crystal & space group & case & functional & remark & result \\
\hline
monoclinic HfO2 & - & substitutional silicon impurity at the hafnium site, net spin 1 μB at charge +1 and 0 μB at charge 0 & DD-r2SCAN & such barriers missed their lab check, and real ones can be far lower & classical electron trapping barrier from configuration-coordinate potential energy curves, defect charge +1 before capture 1.72 eV \\
wurtzite GaN & P63mc & vacancy of Ga next to interstitial H, net spin 1 μB at charge +1 and 2 μB at charge 0 & DD-r2SCAN & the spin is unsure; may be a broken-symmetry spin state; from an extrapolated curve; such barriers missed their lab check, and real ones can be far lower & classical hole capture barrier at charge 0 from the configuration coordinate diagram 0.04 eV \\
β-Si3N4 & P63/m & Sb on N's site, on the N site with 3 Si neighbours at a mean 1.74 Å, net spin 0 μB at charge +2 and 1 μB at charge +1, in a metastable form at charge +2 & r²SCAN & it has rearranged away from the named sites; one charge is never the lowest (negative U); from an extrapolated curve; such barriers missed their lab check, and real ones can be far lower & classical electron trapping barrier from configuration-coordinate potential energy curves, defect charge +2 before capture 2.44 eV \\